K2GeAs2 (#72) | G₀W₀@r2SCAN (with r2SCAN's spin-orbit coupling added) | minimum vertical band gap from one-shot GW with spin-orbit coupling: 2.09 eV | calculated E_g,dir − E_g (G0W0+SOC): 0.12 eV
NaRaF3 (#221) | r2SCAN+rVV10 | static dielectric constant κ: 29.6
Rb2SrHfO4 (#7) | r2SCAN meta-GGA | magnetization M: 0.00 μB per atom
ThTe2 (#62), gap: G0W0, wavelength: 1064, thickness: 500 | derived from G₀W₀@r2SCAN | calculated E_g^QP (G₀W₀): 0.71 eV